compound, space group, system, method, remark, result
barium aluminum oxide Ba2Al2O5, "Imma, orthorhombic", native O interstitial (O_i), DD-RSH-CAM, "further charges may be stable; The perfect crystal gains by a distortion that a defect or a carrier set off in another calculation, so it is probably unstable at 0 K, and these numbers are for the undistorted form", trap level Et − Ev (−1/−2) 2.38 eV; trap depth Ec − Et (−1/−2) 3.22 eV
cubic BAs, F-43m, Si on As's site next to a vacancy of As, r2SCAN meta-GGA, Si_As–v_As(0) can rearrange into a lower defect; Si_As–v_As(-1) can rearrange into a lower defect, acceptor ionization energy (0/−1) 0.80 eV
orthorhombic scandium tungstate, -, "(100) facet, terminated by O over O and WO", r2SCAN meta-GGA, -, occupied surface-state energy referenced to the valence band top 0.35 eV; direction-averaged surface stress (tensile positive) 0.6 N/m
Ge0.381Ti0.619O2, "P42/mnm, tetragonal", disordered solid solution, r2SCAN meta-GGA, -, volume 10 Å3/atom
CuInSnSe4, I-4, "(100) surface, ending in Se over half a plane of Se and CuInSn", r2SCAN+rVV10, -, occupied surface-state energy referenced to the valence band top 0.21 eV; direction-averaged surface stress (tensile positive) 0.0 N/m
CuFSeSr, "P4/nmm, tetragonal", Se monovacancy (VSe), HSE06 hybrid DFT, -, trap level Et − Ev (+2/0) 0.45 eV; trap depth Ec − Et (+2/0) 2.04 eV; acceptor ionization energy (0/−1) 2.44 eV; trap depth Ec − Et (0/−1) 0.05 eV
alpha-Al2O3, R-3c, Mg on Al's site next to interstitial Cu, HSE06 hybrid DFT, the host may rearrange around Mg_Al–Cu_i(-2); Mg_Al–Cu_i can rearrange into a lower defect; the host may rearrange around Cu_i(-1), complex binding energy for (Mg_Al–Cu_i) (q = -2) formed from Mg_Al (q = -1) + Cu_i (q = -1) (isolated defects minus complex) -0.09 eV
ordered Cd0.5Zn0.5Te0.75Se0.25, "C2, monoclinic", "(11-1) facet, terminated by Te over CdZn, from the bulk band edges", HSE06 hybrid DFT, -, VBM depth below vacuum 5.7 eV
cesium terbium zinc selenide CsTbZnSe3, "Cmcm, orthorhombic", "Se monovacancy (VSe), Wyckoff position 8f (0, 0.38, 0.56), at the chemical potential limit most favorable to the defect", r2SCAN+rVV10 with HSE06 band edges, further charges may be stable, defect formation energy E^f for a mid-gap Fermi level 1.63 eV
CaAlGa3O7, C2/c, random alloy, r2SCAN meta-GGA, -, average Al–O bond length 1.77 Å; average Ga–O bond length 1.84 Å
Y3Rh3Ga8, Immm, "(001) surface, ending in YGa2 over 2 Ga", r2SCAN meta-GGA, -, surface energy 1.2 J/m²
Ag2F8GeSr, "P2/m, monoclinic", "(101) facet, terminated by F over F, from the bulk band edges", r2SCAN meta-GGA, -, VBM depth below vacuum 6.4 eV
beta-GaS, P63/mmc, P on S's site, DD-RSH-CAM, -, acceptor ionization energy (0/−1) 0.84 eV; trap depth Ec − Et (0/−1) 1.94 eV
zinc-blende ZnSe, -, Se monovacancy (VSe), HSE06 hybrid DFT, shallow levels aren't counted, maximum stable defect charge q 2 e; most negative stable charge state 0 e
Pd-Ga compound Pd7Ga3, "C2/m, monoclinic", "(510) facet, terminated by Pd over Pd and Pd3Ga3", r2SCAN meta-GGA, -, direction-averaged surface stress (tensile positive) 2.1 N/m
BiIn3S6, P21/m, "(10-1) surface, ending in S over S and In, from the bulk band edges", r2SCAN+rVV10, -, VBM depth below vacuum 6.8 eV